formula & case & functional & remark & ¹⁷O QCC (C_Q) [MHz] \\
\hline
In-Ga-Zn oxide (amorphous, 1:2:1 metal atomic ratio) & O atom (bonded to 2 Ga and 1 Zn; 2.73 Å from the defect) at an O vacancy holding one H (charge -1; as H on metal; the missing O was bonded to 2 In, 1 Ga and 1 Zn; nearest metals Zn at 1.9 Å, In at 2.3 Å, In at 2.3 Å, Ga at 2.5 Å and In at 3.4 Å) & LAK on r2SCAN geometries & such values missed their lab check; a learned potential made the glass; it may ionize in a larger cell; metals trap two of the electrons, and in HSE06 such forms are almost never as stable as charge +1 & 3.93 \\